Task: estimate the r2SCAN result for TlReF6 [C2/m].
Answer: 2p orbital population per F atom (occupied states) 5.5 and F 2p-band center vs. VBM (occupied states) -5.22 eV

Task: estimate the r2SCAN result for tetragonal Sc2CoAl8 [P4/mmm, no. 123] (remark: metallic, and in good metals electrons carry most of the heat).
Answer: κ_el at 300 K from the Wiedemann–Franz relation 60 W/mK, K/G 1.29, longitudinal sound velocity 7.88 km/s, transverse elastic wave velocity v_t 4.87 km/s, Debye sound velocity v_D 5.37 km/s, Θ_D 630 K and amorphous limit of the lattice thermal conductivity 1.5 W/mK

Q: What does r2SCAN give for monoclinic Rb2K3IrO6 [C2/m, no. 12]?
A: The elastic stiffness C44 is 9.9 GPa, the elastic stiffness C55 is 27.4 GPa, the elastic stiffness C66 is 18.5 GPa, the elastic stiffness C15 is 9.0 GPa, the elastic stiffness C25 is -3.8 GPa and the elastic stiffness C35 is -2.3 GPa.

Task: estimate the r2SCAN result for CaLa4Y2 [R-3m].
Answer: shortest La–Y bond length 3.65 Å and Ca–Ca nearest-neighbor distance 3.76 Å

Q: What does r2SCAN+rVV10 give for C7H5N [C2/c]?
A: The 2p orbital population per C atom (occupied states) is 2.8, the C 2p-band center vs. VBM (occupied states) is -4.06 eV, the 1s orbital population per H atom (occupied states) is 0.7, the H 1s-band center vs. VBM (occupied states) is -5.77 eV, the 2p orbital population per N atom (occupied states) is 3.6 and the N 2p-band center vs. VBM (occupied states) is -3.01 eV.

Q: What does r2SCAN + spin-orbit coupling give for cubic K2LiAlCl6 [Fm-3m, no. 225]?
A: The SO split-off energy is 0.069 eV, the valence-band spin-splitting energy is 0.00 meV, the valence-band spin-splitting coefficient α is 0.00 eV Å, the conduction-band spin splitting Δ_c is 0.00 meV and the k-linear conduction-band spin-splitting coefficient is 0.00 eV Å.

Q: What does r2SCAN give for monoclinic Ca3Ni2Ga4 [C2/m, no. 12]?
A: The ħω_p (intraband, unscreened) is 3.09 eV, the lowest of the three principal unscreened plasma energies is 2.12 eV, the first (lowest) plasmon energy is 12.91 eV, the −ε′/ε″ (633 nm) is 0.43, the absorptance averaged over the solar spectrum in the opaque limit is 40 % and the daylight transmission at 10 nm thickness is 31 %.

Q: What does r2SCAN give for monoclinic Hf2RuAu6 [C2/m, no. 12]?
A: The PDOS(E_F) of hafnium 5d orbitals per eV per atom of Hf is 0.60, the PDOS(E_F) of ruthenium 4d orbitals per eV per atom of Ru is 0.53 and the PDOS(E_F) of gold 5d orbitals per eV per atom of Au is 0.080.

Q: What does r2SCAN+U+rVV10 give for KAgFeBr5 [C2/c]?
A: The volume per atom is 32 Å³ per atom.

Task: estimate the r2SCAN result for hexagonal cadmium(II) oxide [P63mc, no. 186].
Answer: average partial charge on cadmium by Bader partitioning 1.20 e and average partial charge on oxygen by Bader partitioning -1.20 e

Task: estimate the r2SCAN result for HgCrO4 [Cmcm].
Answer: mean Hg Bader volume 17.7 Å^3, mean Cr Bader volume 7.4 Å^3 and mean O Bader volume 15.9 Å^3

Task: estimate the r2SCAN result for orthorhombic Mg3Pt5 [Cmmm, no. 65].
Answer: bandwidth of hyperbolic dispersion 0.00 eV and average interband ε₂ between 800 and 2500 nm 45

Q: What does r2SCAN give for monoclinic PtSnP [P21/c, no. 14]?
A: The formation energy from the elements is -0.6 eV atom⁻¹.

Q: What does r2SCAN+rVV10 give for orthorhombic CsTl2MgCl5 [Immm, no. 71]?
A: The average partial charge on cesium by Bader partitioning is 0.88 e, the average partial charge on thallium by Bader partitioning is 0.75 e, the average partial charge on magnesium by Bader partitioning is 1.74 e and the average partial charge on chlorine by Bader partitioning is -0.82 e.

Task: estimate the r2SCAN+rVV10 shifted to the HSE06 gap result for C3H9SBr [P21/m].
Answer: long-wavelength refractive index 1.71, high-frequency dielectric constant 2.92, RI at 589 nm 1.74, long-wavelength birefringence 0.059, refractive-index anisotropy at 589 nm 0.066 and Abbe number 39

Task: estimate the r2SCAN+rVV10 result for orthorhombic La3InS6 [Cmc21, no. 36].
Answer: shortest In–S bond length 2.44 Å and shortest La–S bond length 2.81 Å

Task: estimate the r2SCAN result for orthorhombic Er2ReC2 [Pnma, no. 62].
Answer: real relative permittivity (n² − k²) at 633 nm 6.0 and absorptive part ε_2 of the complex permittivity for 633 nm light 14

Task: estimate the r2SCAN shifted to the HSE06 gap result for orthorhombic FeSeS [Pmn21, no. 31].
Answer: index of refraction along a at a wavelength of 589 nm 4.15, refractive index at 589 nm for light polarized along b 4.81 and refractive index along the c axis at 589 nm 4.45

Task: estimate the r2SCAN result for FeCo6Ge3 [P21/m].
Answer: 4p orbital population per Ge atom (occupied states) 3.0 and occupied Ge 4p band centre relative to E_F -5.10 eV

Q: What does r2SCAN give for KNa3Rh2O6 [C2/m]?
A: The volume per atom is 12 Å³ per atom.

Q: What does r2SCAN give for FeNi6Zn2 [P-62m]?
A: The total magnetic moment per atom is 0.6 μB per atom.

Q: What does r2SCAN give for rhombohedral Rb2CeW3O12 [R-3m, no. 166]?
A: The average partial charge on rubidium by Bader partitioning is 0.92 e, the average partial charge on cerium by Bader partitioning is 2.45 e, the average partial charge on tungsten by Bader partitioning is 3.20 e and the average partial charge on oxygen by Bader partitioning is -1.16 e.

Task: estimate the r2SCAN result for LuIn3 [Pm-3m] (remark: metallic, and in good metals electrons carry most of the heat).
Answer: K/G 2.53, longitudinal sound velocity 3.24 km/s, transverse elastic wave velocity v_t 1.65 km/s, Debye sound velocity v_D 1.85 km/s, Θ_D 191 K and amorphous limit of the lattice thermal conductivity 0.44 W/mK
When LuIn3 (Pm-3m) is measured, the Debye temperature is 151 K (single crystal, Grüneisen-Bloch fit to resistivity).

Q: What does r2SCAN+U give for trigonal CoTiRuO6 [P-31c, no. 163]?
A: The 2p orbital population per O atom (occupied states) is 4.8 and the occupied O 2p band centre relative to E_F is -3.42 eV.